Calculated properties

Formula, Symmetry, System, Method, Result
sinoite (Si2N2O), -, "(110) facet, 18.8 Å film", GGA-PBEsol, surface energy γ 1.93 J/m²
Sc3Al2InN6, Cm, -, r²SCAN, calculated bandgap 1.63 eV